Calculated properties

MACE-MPA-0+D3(BJ) (machine-learned potential) gives ZrPbO4 [I41md] a bulk modulus of 156 GPa.
SCAN predicts that hexagonal VCrIr6 [P-6m2] has a mean density of states in a window of roughly ±0.4 eV centred on EF of 0.593 states/eV per atom.
HSE06 predicts that rhenium substituting for platinum (RePt) (next to 12 Pt) in cubic Pt7Cu [Fm-3m] (1/28 substitution) has a mean density of states in a window of roughly ±0.4 eV centred on EF of 0.716 states/eV per atom.
LDA predicts that a (11-20)-oriented surface of trigonal ordered Cd0.5Hg0.5S0.5Se0.5 [P3m1] (8.5 Å thick film) has an ionization energy of 5.87 eV.
r2SCAN predicts that tetragonal PbGeTe6 [P4/mmm] has an a-axis length of 4.484 Å, a unit-cell parameter c of 6.334 Å, a mass density of 6.814 g/cm^3, a mean nearest-neighbour distance of 3.167 Å, a mean Pb–neighbor distance (6 nearest neighbors) of 3.170 Å and a mean Ge–neighbor distance (6 nearest neighbors) of 3.170 Å.
HISS predicts that lead substituting for gallium (PbGa) (next to 1 In and 3 Se) in hexagonal ordered In0.5Ga0.5Se [P-6m2] (1/12 substitution) has a calculated HOMO-LUMO energy gap ΔEHL of 0.289 eV and a largest local magnetic moment (spin contribution) of 0.119 μB.
LDA gives monoclinic MgHgZnTe3 [Cm] a calculated energy band gap of 0.64 eV.
GAM gives a (110)-oriented surface of cubic Fr2Se [Fm-3m] (6.0 Å thick film) an electron affinity χ of 1.90 eV.